First-principles data

Calculations on P substituting for Si at the Σ9 (221)[1-10] symmetric tilt grain boundary in fluorite CoSi2 (solute concentration at the boundary of 1 atom/1.27 nm²) with RPBE (remark: not checked against measurements) yield a segregation energy from a substitutional site in bulk CoSi2 (negative if bound) (most stable site) of -0.34 eV.